Calculated properties

With r2SCAN, we obtain for MgIn4Sn3 in Immm a width of the energy range where the principal components of Re ε differ in sign of 0.00 eV and a mean imaginary dielectric constant ε₂ due to interband transitions at wavelengths of 800 to 2500 nm of 75.
With r2SCAN, we obtain for Ca2Pt3AgGe4 in P-4m2 a reflectivity at 450 nm of 46 %, a reflectivity at 550 nm of 60 %, a reflectivity at 633 nm of 67 % and a reflectivity at 650 nm of 68 %.
Calculations on PdPt3S8 in #166 with r2SCAN with spin–orbit coupling yield an energy separation of the spin-split valence bands of 0.00 meV, a valence-band linear Rashba/Dresselhaus spin-splitting coefficient of 0.00 eV Å, a spin splitting ΔCB of 0.00 meV and a spin-splitting coefficient αCB of 0.00 eV Å.
With r2SCAN, we obtain for Zr2Pd5Pt5 in #12 a calculated band gap Eg of 0.00 eV.